Calculated properties

| crystal | symmetry | system | theory | remark | result |
|---|---|---|---|---|---|
| hydroxylated α-Al2O3(0001), with 15.3 bridging OH per nm² | - | reaction O-H* + Hf(NEtMe)4 → O-Hf(NEtMe)3* + HNEtMe (first ligand exchange), 1.37 nm² cell | RPBE//r2SCAN+rVV10 | not checked against measurements; other bonds change too | reaction energy (from the separated reactants to the separated products) 0.23 eV |
| β-silicon nitride | - | arsenic at the nitrogen position, charge -1, spin 1/2, on the N site with 3 Si at a mean 1.74 Å, about C1 symmetry, nucleus: Si with 4 N at 1.71 to 1.74 Å, 3.2 Å from the atom with the most spin | PBEsol on HSE06 geometries | this charge is never the stable one | net spin on the atom (in its Voronoi cell) 0.034 electrons |
| aqueous cleavage of the Si-N bond of Si(NHSiH3)2(OH)-NHSiH3 (a cluster model of silicon nitride) by NH2OH (by its O) | - | 3 additional explicit water molecules, 1 M etchant, associative mechanism | ωB97M-V/C-PCM//B3LYP-D4 | this method missed its lab check; ωB97M-V's Si-N barriers are far below those from measured etch rates | Gibbs energy barrier at 25 °C (largest rise from the reactants or any minimum reached first) 73.7 kJ/mol; log10 of the Eyring rate per bond in s⁻¹ (25 °C, 1 mol/L of etchant) -0.1 |
| aqueous cleavage of the Si-O bond of Si(OH)3-OAs(OH)2 (a cluster model of arsenic-doped oxide) by HF with H3O⁺ | - | explicit solvation by 3 extra waters, 1 molar etchant in preassociated form, associative channel | r2SCAN-D4/SMD//B3LYP-D4 | this method missed its lab check | Gibbs energy barrier at 25 °C (largest rise from the reactants or any minimum reached first) 47.1 kJ/mol; log10 of the Eyring rate per bond in s⁻¹ (25 °C, 1 mol/L of preassociated etchant) 4.5 |
| the aqueous cleavage of the Si-O bond of Si(C2H5)(OH)2-OSiH3 (a cluster model of a low-k film or a silane's monolayer) by H3PO4 | - | 3 further explicit waters, etchant at 1 mol/L, associative path | r2SCAN-D4/SMD//B3LYP-D4 | this method missed its lab check | Gibbs energy of the reactant complex relative to the separated reactants (25 °C) 11.6 kJ/mol; Gibbs energy of the first transition state relative to the separated reactants (Si-O forms and H transfer, 25 °C) 73.3 kJ/mol; Gibbs energy of the intermediate relative to the separated reactants (adduct, 25 °C) 56.8 kJ/mol; Gibbs energy of the second transition state relative to the separated reactants (Si-O breaks and 3 H transfers, 25 °C) 75.9 kJ/mol; Gibbs energy of the product complex relative to the separated reactants (25 °C) 24.1 kJ/mol |
| clean Cu(111) surface | - | C atom (in C3H9GeO3; bonded to 3 H and O; one of 3 alike) of reacted Ge(OMe)4 (split into C3H9GeO3 (on Cu) and CH3O (on Cu)), at a coverage of 1.14/nm² | RPBE ΔSCF on r2SCAN+rVV10 geometries | its lab check passed, but had no case like this; other products may be lower; the hole is probably overscreened in this small cell; a charge-transfer final state, so the main line may lie higher | core-level C 1s binding energy (from the Fermi level, calibrated to one measured line) 286.49 eV |
| clean W(110) surface | - | reaction Hf(NEtMe)4 → C12H31HfN4* + H* (by C-H scission; Hf(NEtMe)4 = tetrakis(ethylmethylamido)hafnium) at a full inhibitor layer of butanethiol (bound by BuSH → C4H9* + S* + ½ H2; 2.7 per nm²), 1.48 nm² surface unit cell, gas-phase pressure of 10 Pa | transition-state theory on rev-vdW-DF2//r2SCAN+rVV10 | not checked against measurements; a product has no bond to the surface, and might desorb; the inhibitors move aside, over an unknown barrier; with estimated vibrations | log10 of the reverse rate constant in s⁻¹ (250 °C) 9.3 |
| a free-standing (010) film of 8 cation layers cut from polar orthorhombic (Pca21) ZrO2 | - | polar axis c, in-plane lattice relaxed, with areas as cut, bare | PBEsol on r2SCAN+rVV10 geometries | not checked against measurements | surface energy (mean of both faces) 1.70 J/m²; energy relative to the bulk monoclinic (P21/c) phase 407.9 meV per cation; energy of the crystal that it was cut from relative to the bulk monoclinic (P21/c) phase 52.3 meV per cation; magnitude of the difference between its faces' vacuum levels 0.00 eV |
| NiAl(110) with 4.3 F per nm² on its terrace | - | etch step *NiF + *F → NiF2(g) (the Ni is an adatom, and takes F from the terrace), A = 0.92 nm² per surface cell | RPBE//r2SCAN+rVV10 | not checked against measurements; a higher saddle may lie on the way | activation barrier -0.18 eV; reverse barrier (from the adsorbed products) -0.06 eV |
| gas-phase dissociation Si(OEt)⁺ → Si⁺ + OEt | - | - | ωB97M-V//ωB97X-D3(BJ) | not checked against measurements; a structure keeps a stray imaginary mode | dissociation energy at 0 K 6.51 eV |
| a-InGaZnO4 obtained at a quenching rate of 270 K ps⁻¹ | - | O atom (bonded to 1 In, 1 Ga and 1 Zn; to 2 In, 1 Ga and 1 Zn without the defect; 3.05 Å from the defect) at interstitial H (charge -1; as a hydroxyl; nearest metals Ga at 2.2 Å, In at 2.6 Å, In at 2.6 Å, Zn at 2.9 Å and In at 3.4 Å) | LAK on r2SCAN geometries | such values missed their lab check; a learned potential made the glass; it may ionize in a larger cell; metals trap two of the electrons, and in HSE06 such forms are almost never as stable as charge +1 | quadrupole coupling C_Q of ¹⁷O 5.15 MHz |
| a free-standing (110) film of 8 cation layers cut from cubic (fluorite, Fm-3m) CeO2 | - | with 2 × (O replaced by 2 F) on each face per 42 Å² cell | one-shot HSE06 on r2SCAN+rVV10 orbitals and geometries | not checked against measurements; one-shot gaps come out too wide in this compound; the k-mesh can miss a band edge | electron affinity (from the bulk band edge, mean of both faces) 5.54 eV |
| reaction SiH(CH3)3(g) + Si2H6(g) → CH3SiH(CH3)SiH3(g) + SiH3CH3(g) | - | - | transition-state theory with Eckart tunneling on PBE0-D3(BJ)//ωB97X-D3(BJ) | not checked against measurements | log10 of the rate constant in cm³ molecule⁻¹ s⁻¹ (100 °C, high-pressure limit) -60.8; log10 of the rate constant in cm³ molecule⁻¹ s⁻¹ (200 °C, high-pressure limit) -51.1; log10 of the rate constant in cm³ molecule⁻¹ s⁻¹ (300 °C, high-pressure limit) -44.8; log10 of the rate constant in cm³ molecule⁻¹ s⁻¹ (400 °C, high-pressure limit) -40.3 |
| amorphous In-Ga-Zn oxide (In:Ga:Zn = 3:1:2) | - | O atom (neighbours Ga at 1.83 Å (which has 5 O), In at 2.08 Å (4 O), In at 2.18 Å (6 O); 3.08 Å from the defect) at an O vacancy (charge +1; the missing O was bonded to 4 In; nearest metals In at 1.9 Å, In at 2.2 Å, In at 2.3 Å, In at 2.4 Å and Ga at 3.4 Å) | HSE06 on r2SCAN geometries | a learned potential made the glass; it may ionize in a larger cell | net s spin on the atom (in its PAW sphere) 0.005 electrons; net p spin on the atom (in its PAW sphere) 0.065 electrons |
| second intermediate in the aqueous cleavage of the Si-O bond of Si-OH at a corner of the cage Si4O6, whose other corners bear H (a cluster model of SiO2) by HF2⁻ | - | 3 further explicit waters, etchant at 1 mol/L, associative path; at this point: adduct | B3LYP-D4/C-PCM | - | Si-O distance (bond to the leaving group) 1.797 Å; Si-F distance (new bond) 1.693 Å; angle between the new bond and the bond to the leaving group 88 degrees |
| vacuum-separated Hf0.5Zr0.5O2 (011) slab containing 8 cation planes and constructed from the non-centrosymmetric orthorhombic structure (space group Pca2_1) | - | polar axis c, Hf and Zr in alternate planes, with 2 × (F⁻ added on the positive face and O replaced by F on the negative face) per 37 Å² cell, faces named by its polarization as cut | r2SCAN+rVV10 | not checked against measurements; the film left that phase as it relaxed, and what it became depends on the search | change from the bulk in the spacing between cation layers 1 and 2 (counted from the polarization's positive face) -14.6 %; change from the bulk in the spacing between cation layers 2 and 3 (counted from the polarization's positive face) 3.4 %; change from the bulk in the spacing between cation layers 3 and 4 (counted from the polarization's positive face) -4.1 %; change from the bulk in the spacing between cation layers 4 and 5 (counted from the polarization's positive face) -4.6 %; change from the bulk in the spacing between cation layers 5 and 6 (counted from the polarization's positive face) -4.2 %; change from the bulk in the spacing between cation layers 6 and 7 (counted from the polarization's positive face) 3.3 % |
| CN adsorbed on Si-terminated tetragonal WSi2(112) | - | - | optB88-vdW//rev-vdW-DF2 | the same calculation in rev-vdW-DF2 missed its lab check | formation energy (against CH4(g), NH3(g) and H2(g)) 2.11 eV |
| gallium–iridium neutral-atom pair in isolation | - | head-on approach along the lowest potential curve found, at the stated c.m. energy | scalar-relativistic r2SCAN | not checked against measurements | distance of closest approach (at 300 eV) 0.890 Å; distance of closest approach (at 1000 eV) 0.665 Å; distance of closest approach (at 3000 eV) 0.4919 Å |
| m-HfO2(001) on a-SiO2 | - | Hf atom (bonded to 6 O at 2.00 to 2.18 Å; 2.5 Å from the defect's centre; 1.6 Å into the monoclinic HfO2 from the interface) at an O vacancy (charge 0; 0.2 Å into the monoclinic HfO2 from the interface) in a stack | PBEsol ΔSCF on HSE06 geometries | atoms' shifts narrowly missed their lab check; one small model of the interface; the frozen core made Hf's shifts 21% too large in test molecules | core-level Hf 4f binding-energy shift (relative to the mean line inside the monoclinic HfO2 without the defect) -0.06 eV; initial-state part of the Hf 4f shift (relative to the mean line inside the monoclinic HfO2 without the defect) -0.18 eV; final-state (screening) part of the Hf 4f shift (relative to the mean line inside the monoclinic HfO2 without the defect) 0.12 eV |
| wurtzite CdS | P63mc | As on Cd's site | G₀W₀@r2SCAN + r2SCAN+rVV10 relaxation energies | a charge may not be stable; not converged with the cell's size; not checked against measurements | transition level above valence band (+2/+1) 0.43 eV |
| Ir(111) with 5.9×10¹⁴ Cl/cm² on its terrace | - | etch step *IrCl2 + *Cl → IrCl3(g) (the Ir is an adatom, and takes Cl from the terrace), A = 1.02 nm² per surface cell | rev-vdW-DF2//r2SCAN+rVV10 | not checked against measurements; the open-shell product is less sure | overall barrier (largest rise from any state to a later one, desorption included) 4.28 eV |
| HfO2/SiO2 doped with Al on (001)-oriented Si | - | Si atom (bonded to 2 O at 1.63 to 1.64 Å and 2 Si at 2.35 to 2.38 Å; 0.5 Å into the Si from the Si/SiO2 interface at the channel's upper face) in a stack | PBEsol ΔSCF on HSE06 geometries | atoms' shifts narrowly missed their lab check; one small model of the interface; the frozen core made Si's shifts 12% too large in test molecules | core-level Si 2p binding-energy shift (relative to the mean line inside the Si) 1.52 eV; initial-state part of the Si 2p shift (relative to the mean line inside the Si) 0.84 eV; final-state (screening) part of the Si 2p shift (relative to the mean line inside the Si) 0.68 eV |
| wurtzite aluminum nitride | P6_3mc, no. 186 | arsenic at the aluminum position, q = -2 | r2SCAN meta-GGA | such values missed their lab check, which had only other elements | initial-state Al 2p binding-energy shift from the perfect crystal (one atom 2.6 Å from the defect's centre) -0.87 eV; initial-state Al 2p binding-energy shift from the perfect crystal (one atom 2.7 Å from the defect's centre) -0.86 eV; initial-state Al 2p binding-energy shift from the perfect crystal (mean over 2 atoms 2.9 Å from the defect's centre) -0.91 eV; initial-state Al 2p binding-energy shift from the perfect crystal (one atom 3.1 Å from the defect's centre) -0.73 eV; initial-state Al 2p binding-energy shift from the perfect crystal (mean over 2 atoms 3.2 Å from the defect's centre, the lower in value of 2 sorts there) -0.86 eV; initial-state Al 2p binding-energy shift from the perfect crystal (one atom 3.2 Å from the defect's centre, the higher in value of 2 sorts there) -0.71 eV |
| otherwise bromine-covered silicon (001)-(2×1) surface | - | reaction Si2H6(g) → Si2H5* + H* (dissociative adsorption) at the two atoms of one dimer (bare Si and bare Si), lateral cell area of 2.36 nm² | r2SCAN+rVV10 | not checked against measurements | adsorption energy before reaction (negative if bound) -0.60 eV; reaction energy (from the separated reactants to the product) -2.45 eV |